When the solute Co on the (0001) surface of Ru (P63/mmc) (unreconstructed, with the A step (close-packed, with a square microfacet), on the vicinal (01-19) surface with terraces 10.5 Å wide on average, between A and B steps in turn, one Co per 8.1 Å of step, with Co in place of a top-layer Ru atom at the step's foot) is calculated with GGA-PBEsol (remark: converged only to about 0.04 eV), the work-function shift Δφ with respect to the clean surface is 0.00 eV.